Calculated properties

We ran rev-vdW-DF2 on Ag$_{2}$CuIn$_{9}$ (C2/m, No. 12) and found that its average DOS within approximately ±0.4 eV of the Fermi level is 0.381 states/eV per atom.

When K₂RbP (Pm-3m) is calculated with r2SCAN+SOC, the average DOS within approximately ±0.4 eV of the Fermi level is 0.447 states/eV per atom.

We ran rev-vdW-DF2 on Ge$_{3}$Sb$_{2}$Se$_{3}$Te$_{3}$ (R3m, No. 160) and found that its average DOS within approximately ±0.4 eV of the Fermi level is 0.222 states/eV per atom.

When Fe$_{2}$Rh$_{5}$Pd (I4/mmm, No. 139) is calculated with r²SCAN, the average DOS within approximately ±0.4 eV of the Fermi level is 1.000 states/eV per atom and the largest atomic spin magnetic moment is 3.350 μB.

When PdFe$_{5}$B$_{2}$ (Immm, No. 71) (ferromagnetic configuration) is calculated with r²SCAN, the average DOS within approximately ±0.4 eV of the Fermi level is 0.587 states/eV per atom, the spin polarization near E$_{F}$ is -40.35 % and the largest atomic spin magnetic moment is 2.723 μB.

When TiZnCu (P6/mmm, No. 191) is calculated with GGA-PBEsol, the average DOS within approximately ±0.4 eV of the Fermi level is 0.537 states/eV per atom.

When SrMoFeP2 (I-4m2) (spins up-up-down) is calculated with mBEEF, the average DOS within approximately ±0.4 eV of the Fermi level is 0.459 states/eV per atom, the spin polarization near E$_{F}$ is -6.80 % and the largest atomic spin magnetic moment is 2.337 μB.

When Sc$_{7}$Pd$_{2}$Te$_{2}$ (Imm2, No. 44) (in the unit cell of Sc$_{7}$Ni$_{2}$Te$_{2}$) is calculated with GGA-PBEsol, the average DOS within approximately ±0.4 eV of the Fermi level is 0.952 states/eV per atom.

We ran SG4 on Cu$_{8}$In$_{2}$Sb (C2/m, No. 12) and found that its average DOS within approximately ±0.4 eV of the Fermi level is 0.261 states/eV per atom.

We ran r2SCAN-L on YZn2AlGa (P2221) and found that its average DOS within approximately ±0.4 eV of the Fermi level is 0.246 states/eV per atom.

When Y$_{9}$In$_{3}$O$_{2}$ (P$\bar{3}$m1, No. 164) (under +5.4% shear between [11$\bar{2}$0] and [1$\bar{1}$00]) is calculated with SOGGA11, the average DOS within approximately ±0.4 eV of the Fermi level is 0.800 states/eV per atom.

We ran AM05 on Ba$_{2}$MnNbO$_{6}$ (Fm$\bar{3}$m, No. 225) (ferromagnetic configuration) and found that its average DOS within approximately ±0.4 eV of the Fermi level is 0.231 states/eV per atom, its spin polarization near E$_{F}$ is 48.56 % and its largest atomic spin magnetic moment is 3.159 μB.

We ran r2SCAN+rVV10 on CuSc$_{4}$MnSe$_{8}$ (R3m, No. 160) and found that its average DOS within approximately ±0.4 eV of the Fermi level is 0.183 states/eV per atom, its spin polarization near E$_{F}$ is 80.86 % and its largest atomic spin magnetic moment is 4.174 μB.

We ran HSE on Hf$_{9}$Ni$_{11}$ (I4/m, No. 87) and found that its average DOS within approximately ±0.4 eV of the Fermi level is 0.433 states/eV per atom.

When TaPb2 (Fddd) (+2% uniaxial strain along [010]) is calculated with OFR2, the average DOS within approximately ±0.4 eV of the Fermi level is 0.555 states/eV per atom.

We ran HSE on Fe$_{2}$CoNiGe$_{8}$ (Immm, No. 71) (ε$_{biax}$ = -0.8% in the (010) plane) and found that its average DOS within approximately ±0.4 eV of the Fermi level is 0.191 states/eV per atom, its spin polarization near E$_{F}$ is 20.45 % and its largest atomic spin magnetic moment is 1.399 μB.

We ran r²SCAN on Ga$_{4}$NbO$_{8}$ (C2/m, No. 12) and found that its average DOS within approximately ±0.4 eV of the Fermi level is 0.141 states/eV per atom.

We ran GGA-PBEsol on Ca$_{2}$AlGaN$_{2}$ (Pmma, No. 51) (remark: doubtful) and found that its average DOS within approximately ±0.4 eV of the Fermi level is 0.165 states/eV per atom.

When Sn$_{2}$V$_{2}$SSe$_{7}$ (P3m1, No. 156) (in the unit cell of Ti$_{2}$V$_{2}$SSe$_{7}$) is calculated with SOGGA, the average DOS within approximately ±0.4 eV of the Fermi level is 0.557 states/eV per atom, the spin polarization near E$_{F}$ is -11.93 % and the largest atomic spin magnetic moment is 0.820 μB.

When Ba$_{2}$SrRu$_{3}$O$_{9}$ (R$\bar{3}$m, No. 166) (at p = 3 GPa) is calculated with r²SCAN, the average DOS within approximately ±0.4 eV of the Fermi level is 0.580 states/eV per atom.

We ran GFN1-xTB (tight binding) on TiMo$_{2}$SnS$_{8}$ (P2/m, No. 10) (at p = 4 GPa) and found that its average DOS within approximately ±0.4 eV of the Fermi level is 0.563 states/eV per atom.

We ran LDA on La$_{3}$Ni$_{2}$C$_{6}$ (I4/mmm, No. 139) and found that its average DOS within approximately ±0.4 eV of the Fermi level is 0.728 states/eV per atom.

When NbPt3S8 (P-3m1) (+1.2% biaxial strain in the (0001) plane) is calculated with rev-vdW-DF2, the average DOS within approximately ±0.4 eV of the Fermi level is 0.243 states/eV per atom, the total energy per atom referenced to zero strain is 3.187 meV per atom and the avg. in-plane stress (+ = tension) is 2.260 GPa.

When Sn$_{2}$Cu$_{5}$S$_{7}$ (C2, No. 5) (ε$_{biax}$ = -1.2% in the (100) plane) is calculated with v2-sregTM, the average DOS within approximately ±0.4 eV of the Fermi level is 0.379 states/eV per atom.